Relaxed structures from a DFT study of Ge on Si's site next to a vacancy of C in SiC (P63mc)

They can include metastable forms and reference structures, such as a clean host or a free molecule. Learned potentials proposed many of the starting structures, and made any amorphous part.

A periodic cell (C199GeSi199), relaxed in DD-r2SCAN (15.1% exact exchange):
399
Lattice="15.3472 0 0 -7.6736 13.291 0 0 0 20.0951" pbc="T T T"
Si 6.142 0.002 -0.002
Si 9.213 0.003 0.004
Si 12.285 0.011 0.013
Si 7.682 2.66 0.002
Si 10.756 2.659 0.013
Si 9.215 5.319 0.003
Si -4.6 7.977 0.001
Si 7.679 7.978 0.001
Si -6.135 10.636 0.001
Si 0.003 10.635 -0.002
Si 3.075 10.64 0.002
Si 6.144 10.638 0.003
C 0.007 0.004 1.877
C 3.075 0 1.878
C 6.144 0.002 1.882
C 9.216 0.005 1.888
C 12.29 0.021 1.907
C -1.512 2.672 1.881
C 1.557 2.667 1.868
C 4.622 2.664 1.874
C 7.689 2.66 1.886
C 10.767 2.659 1.907
C -3.063 5.321 1.877
C 0.018 5.332 1.868
C 3.084 5.325 1.876
C 6.15 5.321 1.882
C 9.219 5.319 1.887
C -4.598 7.977 1.887
C -1.532 7.98 1.878
C 1.548 7.988 1.874
C 4.613 7.983 1.882
C 7.681 7.979 1.885
C -6.134 10.638 1.887
C -3.067 10.635 1.882
C 0.004 10.637 1.882
C 3.079 10.645 1.886
C 6.146 10.641 1.887
Si 0.027 1.778 2.488
Si 3.092 1.773 2.494
Si 6.153 1.774 2.509
Si 9.224 1.775 2.521
Si 1.551 4.44 2.498
Si 4.616 4.435 2.507
Si 7.684 4.433 2.514
Si 10.755 4.434 2.52
Si -1.516 4.451 2.488
Si -3.063 7.089 2.515
Si 0.012 7.108 2.494
Si 3.079 7.097 2.507
Si 6.146 7.093 2.512
Si 9.215 7.091 2.515
Si -4.601 9.749 2.515
Si -1.532 9.751 2.51
Si 1.543 9.758 2.509
Si 4.611 9.755 2.514
Si 7.678 9.752 2.515
Si -6.136 12.411 2.515
Si -3.065 12.406 2.51
Si 0.005 12.408 2.512
Si 3.08 12.418 2.521
Si 6.148 12.414 2.52
Si 12.319 1.796 2.552
C 0.066 1.775 4.362
C 3.113 1.766 4.374
C 6.16 1.772 4.399
C 9.235 1.774 4.41
C 1.553 4.441 4.388
C 4.618 4.434 4.397
C 7.685 4.43 4.404
C 10.757 4.429 4.411
C -1.499 4.486 4.362
C -3.064 7.08 4.411
C 0.017 7.13 4.374
C 3.079 7.099 4.397
C 6.145 7.092 4.402
C 9.213 7.087 4.405
C -4.606 9.746 4.407
C -1.536 9.75 4.4
C 1.544 9.765 4.399
C 4.609 9.757 4.404
C 7.674 9.752 4.405
C -6.143 12.415 4.411
C -3.067 12.403 4.4
C 0.003 12.407 4.402
C 3.084 12.427 4.41
C 6.145 12.418 4.411
C 12.367 1.824 4.497
Si -0.006 0.027 5.03
Si 3.075 0.001 5.019
Si 6.14 -0.001 5.022
Si 9.209 0.001 5.028
Si 12.295 0.019 5.05
Si 1.599 2.654 4.984
Si 4.628 2.66 5.016
Si 7.69 2.658 5.026
Si 10.768 2.665 5.05
Si -1.355 2.762 5.029
Si -3.049 5.298 5.03
Si 3.084 5.325 5.015
Si 6.149 5.319 5.022
Si 9.218 5.314 5.027
Si 0.028 5.374 4.984
Si -4.599 7.969 5.026
Si -1.531 7.979 5.019
Si 1.548 7.995 5.016
Si 4.611 7.983 5.022
Si 7.678 7.977 5.024
Si -6.141 10.64 5.026
Si -3.071 10.632 5.023
Si 0 10.635 5.022
Si 3.077 10.647 5.026
Si 6.141 10.643 5.027
C 1.626 2.627 6.849
C 0.018 5.412 6.849
C 15.267 0.102 6.918
C 10.692 2.624 6.924
C 4.617 2.658 6.901
C 7.664 2.651 6.91
C 12.325 5.196 6.918
C 3.08 5.323 6.898
C 6.145 5.317 6.907
C 9.211 5.303 6.911
C 10.749 7.948 6.91
C -1.547 7.966 6.902
C 1.541 7.987 6.901
C 4.608 7.98 6.907
C 7.673 7.975 6.908
C -3.082 10.626 6.907
C -0.014 10.622 6.906
C 3.058 10.629 6.91
C 6.128 10.643 6.911
C 9.188 10.652 6.91
C -4.618 13.285 6.902
C -1.552 13.284 6.906
C 1.5 13.271 6.911
C 4.549 13.265 6.924
Ge -0.061 3.51 7.274
Si 1.521 0.895 7.524
Si 4.591 0.885 7.532
Si 7.652 0.878 7.539
Si 10.691 0.856 7.547
Si 6.139 3.543 7.535
Si 9.189 3.534 7.548
Si 3.086 3.55 7.523
Si 10.763 6.15 7.541
Si -1.534 6.187 7.524
Si 1.548 6.214 7.523
Si 4.61 6.206 7.533
Si 7.678 6.202 7.538
Si -3.074 8.853 7.534
Si -0.008 8.85 7.532
Si 3.068 8.862 7.535
Si 6.14 8.866 7.538
Si 9.204 8.858 7.538
Si -4.613 11.519 7.534
Si -1.548 11.512 7.535
Si 1.516 11.504 7.539
Si 4.585 11.507 7.548
Si 7.638 11.563 7.541
Si 13.633 0.965 7.63
Si 12.256 3.35 7.63
C 1.518 0.879 9.414
C 4.59 0.883 9.423
C 7.657 0.88 9.429
C 10.72 0.873 9.439
C -0.063 3.508 9.368
C 3.053 3.541 9.412
C 6.126 3.541 9.426
C 9.189 3.536 9.437
C -1.55 6.192 9.414
C 1.523 6.19 9.412
C 4.598 6.199 9.423
C 7.669 6.199 9.427
C 10.738 6.19 9.427
C -3.077 8.854 9.424
C -0.01 8.851 9.423
C 3.06 8.852 9.426
C 6.133 8.859 9.427
C 9.202 8.858 9.426
C -4.614 11.516 9.424
C -1.546 11.513 9.425
C 1.521 11.508 9.429
C 4.587 11.507 9.437
C 7.66 11.521 9.427
C 13.778 0.862 9.488
C 12.24 3.527 9.488
Si 1.502 2.653 10.007
Si 4.588 2.655 10.041
Si -0.021 5.292 10.007
Si 3.059 5.311 10.038
Si 6.132 5.313 10.046
Si -1.544 7.964 10.041
Si 1.524 7.962 10.041
Si 4.598 7.97 10.046
Si 7.668 7.972 10.048
Si 10.737 7.967 10.043
Si -3.08 10.627 10.045
Si -0.013 10.623 10.047
Si 9.199 10.631 10.043
Si -4.619 13.289 10.041
Si -1.55 13.285 10.047
Si 10.71 2.642 10.076
Si 13.784 2.642 10.071
Si 7.656 2.652 10.053
Si 9.2 5.309 10.052
Si 12.266 5.308 10.055
Si 3.054 10.621 10.053
Si 6.128 10.63 10.052
Si 1.514 13.279 10.055
Si 4.574 13.271 10.076
Si 7.66 13.285 10.055
C 1.517 2.657 11.907
C 4.593 2.655 11.926
C 7.661 2.652 11.936
C 13.802 2.652 11.949
C -0.01 5.302 11.907
C 3.062 5.312 11.923
C 6.132 5.313 11.93
C 9.201 5.312 11.935
C 12.27 5.313 11.938
C -1.543 7.967 11.926
C 1.526 7.967 11.926
C 4.598 7.971 11.93
C 7.668 7.971 11.932
C 10.736 7.969 11.929
C -3.079 10.628 11.929
C -0.011 10.626 11.931
C 3.058 10.626 11.936
C 6.131 10.63 11.935
C 9.199 10.63 11.929
C -4.615 13.288 11.926
C -1.547 13.286 11.931
C 1.52 13.283 11.939
C 7.666 13.287 11.938
C 10.725 2.647 11.952
C 4.585 13.281 11.952
Si 3.055 1.772 12.547
Si 1.525 4.425 12.545
Si -0.008 7.077 12.547
Si -0.007 1.769 12.561
Si 6.126 1.768 12.559
Si 9.193 1.763 12.572
Si 12.265 1.765 12.572
Si -1.541 4.426 12.561
Si 4.596 4.427 12.555
Si 7.666 4.426 12.562
Si 10.735 4.425 12.566
Si -3.077 7.084 12.561
Si 3.063 7.084 12.555
Si 6.133 7.085 12.559
Si 9.202 7.085 12.561
Si -4.613 9.742 12.557
Si -1.544 9.74 12.557
Si 1.524 9.739 12.559
Si 4.596 9.743 12.562
Si 7.667 9.744 12.561
Si -6.147 12.401 12.56
Si -3.08 12.401 12.557
Si -0.013 12.398 12.562
Si 3.054 12.396 12.572
Si 6.13 12.401 12.566
C 3.062 1.772 14.441
C 6.133 1.77 14.45
C 1.53 4.428 14.44
C 4.601 4.429 14.445
C -0.004 7.083 14.441
C 3.066 7.087 14.445
C 6.136 7.087 14.449
C -4.609 9.744 14.448
C -1.54 9.743 14.448
C 1.529 9.743 14.45
C -3.075 12.403 14.448
C -0.003 1.77 14.451
C 9.201 1.767 14.459
C 12.272 1.769 14.459
C -1.538 4.429 14.451
C 7.67 4.428 14.452
C 10.739 4.427 14.455
C -3.074 7.087 14.45
C 9.204 7.086 14.451
C 4.599 9.745 14.452
C 7.669 9.745 14.451
C -6.143 12.402 14.45
C -0.007 12.401 14.452
C 3.061 12.401 14.459
C 6.134 12.403 14.455
Si 3.065 0 15.067
Si 1.531 2.658 15.066
Si 4.599 2.657 15.066
Si 7.668 2.656 15.074
Si 10.737 2.655 15.077
Si 13.81 2.657 15.072
Si -0.002 5.314 15.066
Si 3.066 5.315 15.064
Si 6.135 5.315 15.069
Si 9.204 5.314 15.073
Si 12.275 5.315 15.072
Si -1.538 7.971 15.067
Si 1.531 7.971 15.066
Si 4.601 7.973 15.069
Si 7.67 7.973 15.071
Si 10.739 7.973 15.07
Si -3.074 10.631 15.068
Si -0.005 10.63 15.071
Si 3.064 10.63 15.074
Si 6.135 10.631 15.073
Si 9.205 10.631 15.07
Si -1.54 13.289 15.071
Si 1.528 13.287 15.078
Si 4.599 13.288 15.077
Si 7.67 13.29 15.072
C 3.071 5.318 16.948
C 0 0.001 16.956
C 3.069 0.001 16.951
C 6.139 0 16.955
C 9.208 0 16.961
C 12.277 0.001 16.96
C -1.534 2.659 16.956
C 1.536 2.66 16.951
C 4.605 2.659 16.951
C 7.674 2.658 16.958
C 10.743 2.658 16.96
C -3.069 5.316 16.956
C 0.002 5.318 16.951
C 6.14 5.317 16.954
C 9.208 5.315 16.958
C -4.605 7.975 16.954
C -1.534 7.975 16.951
C 1.535 7.976 16.951
C 4.605 7.976 16.954
C 7.674 7.975 16.956
C -6.139 10.633 16.954
C -3.07 10.633 16.952
C 0 10.633 16.955
C 3.07 10.634 16.958
C 6.138 10.634 16.958
Si 1.536 0.887 17.58
Si 4.604 0.887 17.581
Si 7.673 0.886 17.586
Si 10.744 0.887 17.59
Si 13.813 0.887 17.585
Si 0.002 3.546 17.579
Si 3.072 3.547 17.577
Si 6.141 3.545 17.582
Si 9.211 3.544 17.589
Si 12.279 3.545 17.585
Si -1.533 6.203 17.58
Si 1.538 6.204 17.577
Si 4.606 6.204 17.58
Si 7.675 6.203 17.584
Si 10.743 6.203 17.583
Si -3.069 8.861 17.58
Si 0.001 8.861 17.581
Si 3.071 8.862 17.582
Si 6.14 8.862 17.584
Si 9.209 8.861 17.584
Si -4.604 11.519 17.58
Si -1.535 11.519 17.582
Si 1.535 11.519 17.586
Si 4.605 11.522 17.589
Si 7.674 11.519 17.583
C 1.54 0.889 19.469
C 4.608 0.888 19.471
C 7.678 0.888 19.476
C 10.748 0.89 19.482
C 13.818 0.891 19.476
C 0.008 3.549 19.468
C 3.079 3.55 19.465
C 6.148 3.547 19.471
C 9.219 3.545 19.482
C 12.284 3.547 19.476
C -1.53 6.206 19.469
C 1.544 6.209 19.465
C 4.612 6.207 19.47
C 7.68 6.205 19.475
C 10.747 6.206 19.473
C -3.067 8.863 19.47
C 0.004 8.864 19.471
C 3.076 8.868 19.471
C 6.144 8.866 19.475
C 9.213 8.863 19.475
C -4.601 11.52 19.47
C -1.532 11.521 19.472
C 1.538 11.522 19.476
C 4.609 11.528 19.482
C 7.678 11.521 19.473
Si 0.006 0.002 20.09
Si 3.073 0.001 20.09
Si -1.526 2.664 20.092
Si 1.546 2.664 20.083
Si 4.614 2.662 20.088
Si -3.065 5.321 20.09
Si 0.01 5.324 20.083
Si 3.078 5.322 20.087
Si 6.146 5.32 20.093
Si -1.532 7.978 20.09
Si 1.543 7.981 20.088
Si 4.61 7.98 20.093
Si -3.067 10.635 20.093

A periodic cell (C199GeSi199, charge +2), relaxed in r2SCAN:
399
Lattice="15.3893 0 0 -7.6947 13.3275 0 0 0 20.1545" pbc="T T T"
C 3.08 -0.001 1.886
C 6.157 0.001 1.888
C 9.235 0.002 1.89
C 12.313 0 1.89
C -1.537 2.667 1.888
C 1.543 2.667 1.887
C 4.62 2.667 1.886
C 7.696 2.667 1.889
C 10.772 2.668 1.89
C -3.079 5.335 1.888
C 0.003 5.335 1.887
C 3.079 5.332 1.887
C 6.156 5.332 1.888
C 9.233 5.333 1.888
C -4.617 7.998 1.889
C -1.539 8 1.886
C 1.541 7.999 1.886
C 4.617 7.997 1.888
C 7.695 7.997 1.889
C -6.155 10.662 1.889
C -3.077 10.663 1.888
C 0.001 10.664 1.888
C 3.079 10.664 1.889
C 6.156 10.662 1.888
C -7.693 13.326 1.888
Si 0.012 1.772 2.482
Si 3.087 1.774 2.509
Si 6.158 1.777 2.515
Si 9.23 1.776 2.515
Si 12.305 1.774 2.485
Si 1.544 4.446 2.51
Si 4.619 4.443 2.515
Si 7.693 4.444 2.516
Si 10.768 4.447 2.511
Si -1.538 4.456 2.482
Si -3.078 7.116 2.513
Si 0.001 7.119 2.509
Si 3.079 7.11 2.515
Si 6.156 7.109 2.516
Si 9.233 7.111 2.515
Si -4.615 9.775 2.515
Si -1.538 9.778 2.515
Si 1.539 9.776 2.515
Si 4.617 9.773 2.516
Si 7.696 9.773 2.515
Si -6.149 12.436 2.513
Si -3.075 12.439 2.515
Si 0 12.44 2.516
Si 3.075 12.438 2.515
Si 6.157 12.434 2.511
C 0.011 1.772 4.416
C 3.085 1.773 4.405
C 6.159 1.778 4.414
C 9.239 1.779 4.416
C 12.311 1.777 4.425
C 1.539 4.443 4.411
C 4.617 4.443 4.414
C 7.695 4.444 4.415
C 10.772 4.446 4.413
C -1.538 4.456 4.416
C -3.076 7.109 4.414
C -0.001 7.117 4.405
C 3.077 7.109 4.414
C 6.155 7.109 4.415
C 9.234 7.11 4.415
C -4.615 9.775 4.414
C -1.538 9.777 4.413
C 1.541 9.777 4.414
C 4.617 9.774 4.415
C 7.696 9.774 4.415
C -6.154 12.441 4.414
C -3.075 12.439 4.413
C 0.004 12.442 4.415
C 3.082 12.444 4.416
C 6.158 12.438 4.413
Si -1.529 2.672 4.807
Si 6.158 0.001 5.036
Si 9.234 0.001 5.037
Si 1.564 2.668 5.017
Si 4.622 2.666 5.033
Si 7.694 2.668 5.034
Si 10.763 2.678 5.027
Si 3.082 5.334 5.034
Si 6.154 5.333 5.036
Si 9.226 5.337 5.034
Si 12.297 5.342 5.025
Si 0.014 5.352 5.017
Si -4.619 8 5.033
Si -1.538 8.005 5.034
Si 1.542 8.002 5.033
Si 4.617 7.996 5.036
Si 7.693 7.996 5.036
Si -6.154 10.659 5.033
Si -3.076 10.664 5.036
Si 0.001 10.665 5.036
Si 3.079 10.661 5.034
Si 6.156 10.654 5.034
Si -4.61 13.325 5.034
Si 4.622 13.314 5.027
Si 7.696 13.311 5.025
C 0.006 0.008 6.92
C 6.159 0 6.927
C 9.238 0.004 6.928
C 12.315 0.02 6.921
C 1.564 2.623 6.895
C 4.616 2.662 6.925
C 7.699 2.663 6.925
C 10.791 2.66 6.921
C -3.068 5.333 6.92
C 3.071 5.328 6.926
C 6.153 5.331 6.927
C 9.233 5.332 6.927
C -0.025 5.375 6.895
C -4.614 7.999 6.925
C -1.544 8.008 6.925
C 1.534 7.999 6.925
C 4.614 7.995 6.927
C 7.693 7.996 6.927
C -6.153 10.664 6.925
C -3.077 10.663 6.926
C 0.001 10.666 6.927
C 3.077 10.668 6.925
C 6.156 10.662 6.927
C -4.61 13.319 6.925
Si 13.86 0.758 7.618
Si 1.563 0.87 7.563
Si 4.622 0.885 7.56
Si 7.693 0.887 7.562
Si 10.763 0.884 7.572
Ge -0.036 3.534 7.551
Si 3.084 3.559 7.564
Si 6.154 3.558 7.562
Si 9.217 3.567 7.569
Si 12.203 3.628 7.618
Si 1.545 6.224 7.564
Si 4.615 6.219 7.561
Si 7.687 6.222 7.562
Si 10.752 6.233 7.568
Si -1.543 6.251 7.563
Si -3.079 8.894 7.561
Si -0.001 8.892 7.56
Si 3.08 8.883 7.562
Si 6.153 8.878 7.562
Si 9.228 8.883 7.563
Si -4.61 11.546 7.561
Si 4.619 11.531 7.569
Si 7.695 11.527 7.568
Si -1.538 11.552 7.56
Si 1.536 11.552 7.562
C 1.54 0.885 9.452
C 4.616 0.888 9.453
C 7.693 0.889 9.455
C 10.769 0.888 9.457
C 13.848 0.889 9.461
C -0.019 3.544 9.507
C 3.07 3.552 9.452
C 6.152 3.554 9.454
C 9.232 3.554 9.456
C 12.31 3.553 9.461
C -1.542 6.223 9.452
C 1.532 6.215 9.452
C 4.612 6.218 9.454
C 7.692 6.219 9.454
C 10.771 6.22 9.455
C -3.08 8.886 9.454
C -0.002 8.886 9.453
C 3.075 8.883 9.454
C 6.153 8.885 9.454
C 9.231 8.884 9.454
C -4.617 11.549 9.454
C 7.693 11.55 9.455
C -1.54 11.551 9.454
C 1.538 11.55 9.455
C 4.615 11.55 9.456
Si 1.546 2.654 10.091
Si 4.615 2.663 10.081
Si 7.687 2.663 10.083
Si 10.754 2.655 10.093
Si 13.842 2.662 10.113
Si -0.007 5.344 10.091
Si 3.075 5.33 10.083
Si 6.152 5.331 10.082
Si 9.228 5.334 10.086
Si -3.078 5.352 10.092
Si -4.618 8.002 10.083
Si -1.54 8.006 10.083
Si 1.535 7.998 10.081
Si 4.614 7.995 10.082
Si 7.692 7.996 10.082
Si -6.152 10.659 10.083
Si -3.077 10.663 10.082
Si -0.003 10.663 10.081
Si 3.071 10.658 10.083
Si 6.154 10.657 10.086
Si -7.677 13.319 10.092
Si -4.61 13.323 10.083
Si -1.54 13.326 10.081
Si 1.529 13.323 10.085
Si 4.598 13.318 10.093
C 3.077 0 11.967
C 6.154 0 11.967
C 9.232 0 11.968
C 12.31 0 11.97
C 15.387 0 11.969
C 1.536 2.664 11.971
C 4.614 2.666 11.966
C 7.692 2.666 11.967
C 10.771 2.665 11.97
C 13.841 2.661 11.979
C -0.004 5.331 11.971
C 3.075 5.33 11.966
C 6.153 5.331 11.967
C 9.231 5.331 11.968
C 12.31 5.33 11.969
C -1.541 7.997 11.967
C 1.537 7.995 11.966
C 4.615 7.996 11.967
C 7.693 7.996 11.967
C 10.771 7.996 11.967
C -3.079 10.662 11.967
C -0.001 10.662 11.967
C 3.076 10.661 11.967
C 6.154 10.661 11.968
C 9.232 10.662 11.967
Si 0 1.775 12.607
Si 3.079 1.775 12.603
Si 6.153 1.776 12.6
Si 9.227 1.775 12.603
Si 12.304 1.773 12.611
Si -1.542 4.444 12.607
Si 1.539 4.443 12.602
Si 4.615 4.442 12.6
Si 7.691 4.443 12.601
Si 10.768 4.444 12.603
Si -3.08 7.112 12.602
Si -0.002 7.111 12.603
Si 3.076 7.108 12.6
Si 6.154 7.108 12.6
Si 9.231 7.109 12.601
Si -4.617 9.774 12.601
Si -1.54 9.775 12.601
Si 1.536 9.773 12.6
Si 4.614 9.771 12.601
Si 7.694 9.772 12.601
Si -6.154 12.436 12.602
Si -3.078 12.438 12.601
Si -0.003 12.438 12.601
Si 3.072 12.435 12.603
Si 6.154 12.435 12.603
C -0.002 1.777 14.495
C 3.077 1.777 14.494
C 6.154 1.777 14.493
C 9.232 1.777 14.494
C 12.308 1.776 14.498
C -1.541 4.442 14.495
C 1.537 4.442 14.493
C 4.615 4.443 14.493
C 7.693 4.443 14.493
C 10.771 4.442 14.494
C -3.079 7.108 14.493
C -0.001 7.108 14.494
C 3.076 7.108 14.493
C 6.154 7.108 14.493
C 9.232 7.108 14.493
C -4.618 9.774 14.493
C -1.54 9.774 14.493
C 1.538 9.773 14.493
C 4.616 9.773 14.493
C 7.693 9.773 14.493
C -6.157 12.439 14.493
C -3.079 12.439 14.493
C -0.001 12.439 14.493
C 3.077 12.439 14.494
C 6.154 12.439 14.494
Si 3.078 0 15.117
Si 6.155 0 15.117
Si 9.232 0 15.118
Si 1.539 2.666 15.117
Si 4.616 2.666 15.117
Si 7.692 2.666 15.117
Si 10.769 2.666 15.119
Si 13.848 2.665 15.119
Si 0 5.332 15.117
Si 3.077 5.332 15.117
Si 6.154 5.331 15.117
Si 9.231 5.332 15.117
Si 12.309 5.332 15.118
Si -4.619 7.997 15.117
Si -1.54 7.998 15.117
Si 1.539 7.997 15.117
Si 4.616 7.996 15.117
Si 7.693 7.996 15.117
Si -3.079 10.662 15.117
Si -0.001 10.662 15.117
Si 3.077 10.661 15.117
Si 6.154 10.661 15.117
Si 9.233 10.661 15.117
Si 4.615 13.325 15.119
Si 7.694 13.326 15.118
C 0 0 17.006
C 3.078 0 17.005
C 6.155 0 17.005
C 9.233 0 17.006
C 12.311 0 17.007
C -1.54 2.666 17.007
C 1.539 2.666 17.005
C 4.617 2.666 17.005
C 7.694 2.666 17.006
C 10.771 2.666 17.007
C -3.079 5.332 17.006
C -0.001 5.332 17.005
C 3.077 5.331 17.005
C 6.155 5.331 17.005
C 9.233 5.331 17.006
C -4.618 7.997 17.005
C -1.54 7.997 17.005
C 1.539 7.997 17.005
C 4.616 7.997 17.005
C 7.694 7.997 17.006
C -6.156 10.662 17.005
C -3.078 10.663 17.005
C 0 10.663 17.005
C 3.077 10.662 17.006
C 6.155 10.662 17.006
Si 1.54 0.888 17.632
Si 4.617 0.889 17.634
Si 7.694 0.889 17.634
Si 10.771 0.888 17.634
Si 13.85 0.888 17.632
Si 0.001 3.555 17.631
Si 3.079 3.555 17.633
Si 6.155 3.555 17.634
Si 9.232 3.555 17.634
Si 12.31 3.555 17.632
Si -1.539 6.221 17.632
Si 1.539 6.221 17.633
Si 4.617 6.22 17.634
Si 7.693 6.22 17.634
Si 10.771 6.221 17.633
Si -3.079 8.886 17.634
Si 0 8.886 17.634
Si 3.078 8.885 17.634
Si 6.155 8.885 17.634
Si 9.233 8.885 17.634
Si 4.616 11.55 17.634
Si 7.694 11.55 17.633
Si -4.617 11.55 17.634
Si -1.539 11.551 17.634
Si 1.538 11.551 17.634
C 1.54 0.889 19.53
C 4.617 0.889 19.53
C 7.695 0.889 19.531
C 10.773 0.889 19.531
C 13.851 0.889 19.531
C 0.001 3.555 19.53
C 3.079 3.555 19.53
C 6.157 3.555 19.531
C 9.234 3.555 19.532
C 12.311 3.555 19.531
C -1.539 6.221 19.53
C 1.54 6.221 19.53
C 4.617 6.22 19.531
C 7.695 6.22 19.531
C 10.772 6.221 19.531
C -3.078 8.886 19.53
C 0 8.886 19.53
C 3.079 8.886 19.531
C 6.156 8.885 19.531
C 9.233 8.886 19.531
C -4.617 11.551 19.53
C -1.539 11.551 19.531
C 1.539 11.552 19.531
C 4.617 11.551 19.532
C 7.695 11.55 19.531
Si 3.08 -0.001 20.148
Si 12.311 -0.001 20.145
Si -1.538 2.667 20.137
Si 1.543 2.666 20.143
Si 4.619 2.666 20.149
Si 10.771 2.666 20.145
Si -3.079 5.335 20.144
Si 0.002 5.335 20.143
Si 3.08 5.333 20.149
Si 9.232 5.333 20.15
Si -1.539 8 20.148
Si 1.54 7.999 20.149
Si 6.156 10.661 20.15
Si -7.692 13.326 20.144
Si 6.156 0 20.151
Si 9.232 0 20.15
Si 7.694 2.666 20.151
Si 6.156 5.332 20.151
Si -4.617 7.999 20.15
Si 4.617 7.997 20.151
Si 7.695 7.997 20.151
Si -6.154 10.662 20.15
Si -3.077 10.663 20.15
Si 0 10.663 20.151
Si 3.077 10.662 20.151
